DFT results

## sphalerite ZnTe, Hᵢ, charge -1, C2v symmetry, local vibrational mode: the 3rd highest of 4, a bend or wag of H across its bonds to Zn and Zn
r2SCAN results
H→D isotope shift of the defect's harmonic vibrational frequency: -197.4 cm-1
H/D wavenumber ratio in the harmonic approximation on deuteration of the defect: 1.410

## the reaction Ir(EtCp)(cod)* → Ir(cyclo[C(CHCH3)CHCHCHCH])(cod)* + H* on Ir(111) precovered with 3.7 CO per nm², 1.61 nm² cell, cod: 1,5-cyclooctadiene
r²SCAN+rVV10//rev-vdW-DF2 results
remark: the same calculation in rev-vdW-DF2 missed its lab check on clean surfaces' barriers; any barrier to entering the layer is left out
E_a,app (from the gas-phase reactant): -1.21 eV

## a-InZnO (In:Zn = 1:1), Zn atom (bonded to 4 O; 3.94 Å from the defect) at interstitial H (charge +1; as a hydroxyl; nearest metals In at 2.6 Å, In at 2.6 Å, In at 2.8 Å, Zn at 2.9 Å and Zn at 3.1 Å)
r2SCAN results
remark: such values missed their lab check; a learned potential made the glass
⁶⁷Zn quadrupole coupling constant (C_Q): 31.6 MHz
η (EFG): 0.48

## adsorbate-free wurtzite-structure ZnO(101̄0), ordered monolayer of the carboxylic acid C7H6O2 (R-COOH → RCOO* + H*, R = phenyl, H* on a surface anion), areal density 2.39 nm⁻², 2-molecule supercell
r²SCAN+rVV10 on rev-vdW-DF2 geometries results
remark: not checked against measurements
grafting energy per molecule from the vapour onto the ungrafted surface (favourable when negative): -2.86 eV

## bare AlN(10-10), Si atom (in Cl4Si2; bonded to 2 Cl and Si, and to N of the surface; one of 2 alike) of reacted Si2Cl6 (split into Cl4Si2 (on Al and N) and 2 × Cl (on Al)), coverage 1.08 per nm²
HSE06 ΔSCF on r²SCAN+rVV10 geometries results
remark: not checked against measurements; other products may be lower
Si 2p3/2 XPS chemical shift referenced to the Si atom bonded to Si and 3 Cl in the free Si₂Cl₆ molecule: -1.68 eV

## InN(0001) with co-adsorbed H on surrounding sites, reaction AlCH3(g) + NH2* → NH(AlH(CH3))* (insertion in a surface bond) at a surface In atom, three-quarters of the surface atoms H-terminated, an adjacent In among them, A = 1.30 nm² per cell
RPBE//r²SCAN+rVV10 results
remark: not checked against measurements; the path was followed in a higher electronic state; the surface rearranged as it relaxed
relative energy of the transition state (zero = separated reactants): -1.57 eV
reverse barrier from an intermediate: 0.74 eV

## amorphous indium gallium zinc oxide with an atomic ratio of In:Ga:Zn = 1:3:6, Zn atom (bonded to 4 O; to 5 O without the defect; 2.61 Å from the defect) at an O vacancy (charge 0; the missing O was bonded to 1 Ga and 3 Zn; nearest metals Zn at 1.5 Å, Ga at 2.2 Å, Zn at 2.4 Å, Zn at 2.6 Å and Ga at 3.1 Å)
r2SCAN results
remark: not checked against measurements; a learned potential made the glass; it may ionize in a larger cell; with the core hole its sign may differ
Zn 1s binding energy shift in the initial-state approximation, relative to the Zn mean in the pristine film: 0.42 eV
initial-state Zn 1s core-level binding energy shift relative to the same atom in the defect-free structure: 0.31 eV

## interstitial H near the interface of amorphous Al2O3 on SnO(001), 0.0 Å into the SnO from interface 1, bonded to 1 O at charge +1, bonded to 1 Sn at charge -1, Fermi level at the VBM of SnO, against H2 molecules
r²SCAN+rVV10 results
remark: one site in one model; includes a wider rearrangement of the stack; not checked against measurements
ΔE_f, charge state +1: 0.52 eV

## B/Ru(101̄1) penetration TS, B at 1.5 at./nm², between its strongest binding sites on the surface and within 2.15 Å below it
rev-vdW-DF2 results
lower of the two B vibrational frequencies perpendicular to the path (host atoms fixed): 276 cm-1
higher of the two B vibrational frequencies perpendicular to the path (host atoms fixed): 717 cm-1

## amorphous InGaZnO4 with 6.9 OH per nm², loss peak (mostly the O-H stretch of OH bonded to two Zn) in the infrared difference spectrum (after less before, reacting groups only, field normal to the surface, 20 cm-1 line width) of the step O-H* + O-ZnEt* → (O)2Zn* + C2H6 (earlier: ZnEt2 binds at O-H and loses Et as C2H6), 1.2 nm² cell
r²SCAN+rVV10 results
remark: not checked against measurements; one small patch, and a learned potential made the glass; the product may have lower forms
infrared (IR) absorption intensity lost per simulation cell, as for one line of the same height: 11 km/mol

## NiSi (space group Pnma), freestanding 1.28-nm-thick (100)-oriented thin film, 20 atomic layers, Si termination top and bottom, bulk-truncated d_12(Si–Ni) = 0.87 Å, ordered N adatoms (5.4 nm⁻²) on the top face only, 300 K, I ∥ [001]
r2SCAN results
remark: not checked against measurements; partly reconstructed from the ideal cut; magnetic here, unlike the bulk, perhaps spuriously; functionals differ widely on its moments
conductance per unit width in the ballistic limit (Fermi energy shifted by -0.2 eV): 3.81 G₀/nm
conductance per unit width in the ballistic limit (Fermi energy shifted by -0.1 eV): 4.80 G₀/nm
conductance per unit width in the ballistic limit (Fermi energy shifted by +0.1 eV): 5.64 G₀/nm
conductance per unit width in the ballistic limit (Fermi energy shifted by +0.2 eV): 5.29 G₀/nm

## reaction I2* → 2 I* on Al-terminated D023-ZrAl3(110)
optB88-vdW//rev-vdW-DF2 results
remark: the same calculation in rev-vdW-DF2 missed its lab check; no saddle was found on the path
energy barrier of the proposed pathway from the adsorbed reactant: 0.01 eV
peak energy of the proposed reaction pathway with respect to the gaseous reactant: -1.58 eV

## initially bare 4H-SiC(112̄0) after adsorption of 14.9 Cl per nm², 1.07 nm² surface cell
HSE06//r²SCAN+rVV10 results
remark: a rebuilt layer, which a real surface needn't reach; r2SCAN+rVV10 missed its lab check on level shifts
VBM of the upper half of the slab vs. vacuum: -6.69 eV
LUMO level of the upper half of the slab relative to vacuum: -4.00 eV

## Fe-for-Zr substitution in a freestanding 1T-phase ZrS₂ monolayer
HSE06 results
remark: the defect holds the carrier little better than the perfect sheet does; such values missed their lab check
double donor level (+1/+2) above E_v: -0.25 eV
double donor level (+1/+2) below E_c: 2.30 eV
vacuum-referenced (+2/+1) charge transition level: -7.36 eV

## CH3 adsorbed on Al-terminated RuAl(100) precovered with 13.0 F per nm², 1.07 nm² cell
rev-vdW-DF2 results
remark: the surface itself rearranges; the layer rearranges into a higher form than its reference, and a lower one may exist
Bader net charge Q_ads: -0.62 e
adsorption-induced work function shift Δφ: -0.49 eV
largest harmonic frequency of the adsorbed species: 3043 cm-1

## Ge-doped Σ13 (320)[001] symmetric tilt grain boundary in fcc Cu, substitutional at the most compressed Cu site, one solute per 0.69 nm²
r2SCAN results
remark: this method missed its lab check
E_seg relative to a substitutional site in bulk Cu (negative if bound): -0.26 eV

## adsorbed Ni(CO)₄ on Al/Ni-terminated NiAl(110)
detailed balance with unit sticking on r²SCAN+rVV10//rev-vdW-DF2 results
remark: the same calculation in rev-vdW-DF2 missed its lab check on binding energies
log10 k_des(200 °C) in s⁻¹: -4.8
log10 k_des(300 °C) in s⁻¹: -1.0
log10 k_des(400 °C) in s⁻¹: 1.6

## baddeleyite-type HfO₂, N_O-Sr_Hf, charge +2, spin 1/2, on the O site with 3 Hf at a mean 2.08 Å, about C1 symmetry, nucleus: Hf with 7 O at 2.05 to 2.25 Å and 1 N at 2.91 Å, 2.91 Å from the atom with the most spin
r²SCAN on HSE06 geometries results
remark: the isotropic part lacks core polarization
A_iso(¹⁷⁷Hf): 22.1 MHz
dipolar ¹⁷⁷Hf hyperfine coupling constant T (A∥ = a_iso + 2T): 1.54 MHz

## a-InZnO (In:Zn = 1:2), O atom (bonded to 1 In and 3 Zn; 3.09 Å from the defect) at an O vacancy (charge 0; the missing O was bonded to 2 In and 2 Zn; nearest metals Zn at 1.5 Å, Zn at 1.6 Å, In at 2.3 Å, In at 2.6 Å and Zn at 2.9 Å)
r2SCAN results
remark: such values missed their lab check; a learned potential made the glass
electric quadrupole coupling constant C_Q of the O-17 nucleus: 1.68 MHz
η (EFG): 0.48

## the gas-phase ion-pair formation e⁻ + LaCl2(NEt2) → LaCl(NEt2)⁺ (rearranged) + Cl⁻ + e⁻
B2GP-PLYP-D3(BJ)//ωB97X-D3(BJ) results
remark: not checked against measurements
thermodynamic threshold energy at 0 K: 6.82 eV

## the aqueous cleavage of the Si-N bond of Si(NH2)(OH)2-NHSiH3 (a cluster model of silicon nitride) by HF with H3PO4, 3 further explicit waters, etchant at 1 mol/L, its parts already together, associative path
ωB97M-V/C-PCM//B3LYP-D4 results
remark: this method missed its lab check
Gibbs free energy of the reactant complex relative to the separated reactants at 25 °C: -10.1 kJ/mol
first transition-state free energy referenced to the reactants at infinite separation (silicon–oxygen bond formation, 25 °C): 18.3 kJ/mol
relative free energy ΔG of the adduct IM1 at 25 °C (separated reactants taken as zero): -5.5 kJ/mol
ΔG‡(TS2, H transfer) measured from the separated reactants at 25 °C: 6.6 kJ/mol
ΔG(separated reactants → adduct Int2) at 25 °C: -28.9 kJ/mol
free energy of the third transition state (Si–F bond forming, hydrogen transfer) with respect to the isolated reactants at 25 °C: 1.5 kJ/mol

## Ti₂N (space group P4₂/mnm), argon trapped by the nitrogen vacancy, Ar coordinated by 6 Ti
r2SCAN results
shortest Ar-Ti interatomic distance: 2.24 Å
distance from Ar to the nearest ideal N lattice site (vacant): 0.00 Å

## bare Pt(111), surface Pt atom (bonded to 9 Pt, and to C of the adsorbate; 0.2 Å above the adsorbate-free surface's top heavy atom; one of 2 alike) beside intact adsorbed C2H4, coverage 0.94 per nm²
PBEsol ΔSCF on r²SCAN+rVV10 geometries results
Pt 4f7/2 binding energy (referenced to the Fermi level, calibrated to one measured line): 71.32 eV
E_B(Pt 4f7/2) − E_B(substrate Pt 4f7/2): 0.26 eV

## amorphous Al2O3 on amorphous SiO2, O atom (bonded to 3 Al at 1.71 to 1.84 Å; 2.3 Å from the defect's centre; 2.8 Å into the amorphous Al2O3 from the interface) at an O vacancy (charge +2; 2.6 Å into the amorphous Al2O3 from the interface) in a stack
HSE06 results
remark: one small model of the interface
ground-state O partial charge from intrinsic atomic orbitals: -0.87 e

## metathesis reaction ReCl₅ + SiH₂Cl₂ → ReHCl₄ + SiHCl₃ in the gas phase
ωB97M-V//ωB97X-D3(BJ) results
κ_Eck at 100 °C for the highest-lying TS: 1
κ_Eck at 200 °C for the highest-lying TS: 1
κ_Eck at 300 °C for the highest-lying TS: 1
κ_Eck at 400 °C for the highest-lying TS: 1

## hydroxylated h-La₂O₃(0001) with 10.0 OH/nm², reaction O-H* + Zr(NEtMe)4 → O-Zr(NEtMe)3* + HNEtMe (first ligand exchange), 1.20 nm² surface cell
transition-state theory on HSE06-D3(BJ)//r²SCAN+rVV10 results
remark: r2SCAN+rVV10 missed its lab check on barriers; crowded by its periodic images
log₁₀ of the first-order rate constant for reaction from the adsorbed state, in s⁻¹, at 100 °C: 11.3
log₁₀ of the first-order rate constant for reaction from the adsorbed state, in s⁻¹, at 200 °C: 11.6
log₁₀ of the first-order rate constant for reaction from the adsorbed state, in s⁻¹, at 300 °C: 11.8
log₁₀ of the first-order rate constant for reaction from the adsorbed state, in s⁻¹, at 400 °C: 11.9

## gas-phase ligand exchange Co(acac)2 + Si2H6 → CoH(acac) + CH3C(O)CHC(CH3)OSiH2SiH3, acac: acetylacetonate
transition-state theory with Eckart tunneling on PW6B95-D3(BJ)//ωB97X-D3(BJ) results
remark: not checked against measurements
log10 k at 100 °C (high-pressure limit, k in cm³ molecule⁻¹ s⁻¹): -29.3
log10 k at 200 °C (high-pressure limit, k in cm³ molecule⁻¹ s⁻¹): -24.6
log10 k at 300 °C (high-pressure limit, k in cm³ molecule⁻¹ s⁻¹): -21.7
log10 k at 400 °C (high-pressure limit, k in cm³ molecule⁻¹ s⁻¹): -20.4

## alpha-Al2O3 (space group R-3c), Ca on Al's site next to interstitial Cu, charge +1, spin 1/2, about C1 symmetry, nucleus: O with 4 Al at 1.93 to 2.10 Å and 1 Cu at 2.02 Å, 2.02 Å from the atom with the most spin
PBEsol on HSE06 geometries results
a_iso(¹⁷O): -10.9 MHz
anisotropic ¹⁷O hyperfine coupling constant b (A∥ = a + 2b): -7.91 MHz
¹⁷O quadrupole coupling constant: 1.86 MHz
site spin magnetisation (Voronoi-cell integration): 0.041 electrons

## Al₇BN₈ (space group Cm), Ir_B, ordered alloy
r2SCAN results
remark: the spin is unsure
μ_Ir in the PAW sphere at defect charge state q = 0: 1.20 μ_B
μ_Ir in the PAW sphere at defect charge state q = -3: 0.63 μ_B

## Ge–Si bond oxidation by peracetic acid in water (Ge(OH)₃–SiH₃ cluster model of SiGe), microsolvated by 3 additional H2O, etchant at 1 M, multistep oxidative route, not the lowest identified
LC-ωPBE-D3(BJ)/SMD//B3LYP-D4 results
remark: this method missed its lab check; ωB97M-V's barriers for Ge and SiGe are far above those from measured etch rates
Δ‡G at 25 °C (greatest increase from the reactants or any preceding local minimum): 81.6 kJ/mol

## clean InP(110), etch step Cl2(g) → Cl (on 1 In and 1 P) + Cl (on 1 In), with the surface's In-P parted (Cl2 breaking its Cl-Cl bond), 1.47 nm² surface cell
transition-state theory on RPBE//r²SCAN+rVV10 results
remark: not checked against measurements
log10 of the rate per empty site in s⁻¹ for gas-phase reactant at 1 Torr crossing the barrier at 600 °C: 2.5
log10 of the first-order rate constant in s⁻¹ for reaction of the adsorbed reactant at 25 °C: 9.0
log10 of the first-order rate constant in s⁻¹ for reaction of the adsorbed reactant at 250 °C: 10.5

## LaF3(0001), reaction La* + 3 F* + 2 CF3COOH(g) → La vacancy + LaF(CF3COO)2(g) + 2 HF(g) at a top La atom (originally bonded to 9 F), 1.33 nm² cell
rev-vdW-DF2//r²SCAN+rVV10 results
remark: r2SCAN+rVV10 missed its lab check on which materials etch
overall reaction energy per removed atom: 5.04 eV